Computed values

Q: What does DD-PBE0 on HSE06 geometries give for phosphorus-site gallium (Ga$_{\mathrm{P}}$) in ZB InP (charge +3, spin 1/2, about Cs symmetry) (remark: this charge is never the stable one)?
A: The sum of Ga atomic spin populations is 0.27 electrons, the sum of In atomic spin populations is 0.34 electrons and the sum of P atomic spin populations is 0.39 electrons.

Task: estimate the DD-PBE0 on HSE06 geometries result for Li on Ga's site next to N on O's site in beta-Ga2O3 (C2/m) (charge +2, spin 1/2, on the Ga site with 4 O at a mean 1.84 Å and the O site with 3 Ga at a mean 1.87 Å, about C1 symmetry).
Answer: sum of Ga atomic spin populations 0.02 electrons, sum of Li atomic spin populations 0.02 electrons, sum of N atomic spin populations 0.57 electrons and sum of O atomic spin populations 0.39 electrons

Task: estimate the r2SCAN on HSE06 geometries result for Mo on Ga's site in wurtzite GaN (P63mc) (charge +2, spin 1/2, about Cs symmetry).
Answer: sum of Ga atomic spin populations 0.10 electrons, sum of Mo atomic spin populations 0.74 electrons and sum of N atomic spin populations 0.16 electrons

Q: What does DD-PBE0 on HSE06 geometries give for N on P's site next to a vacancy of P in zinc-blende GaP (F-43m) (charge 0, spin 1/2, about C1 symmetry) (remark: this charge is never the stable one)?
A: The sum of Ga atomic spin populations is 0.62 electrons, the sum of N atomic spin populations is 0.08 electrons and the sum of P atomic spin populations is 0.30 electrons.